Calculated properties

1. interstitial H in a-InGaZnO4 cooled at a rate of 3 K ps⁻¹, 168-atom cell, configuration 6, Fermi energy at the conduction band edge, ½H2 reference: HSE06 (relaxed in HSE06) (remark: a learned potential made the glass; the activation energy is too high, to judge by measurements) lowest formation energy plus long-range migration barrier (charge +1) 0.40 eV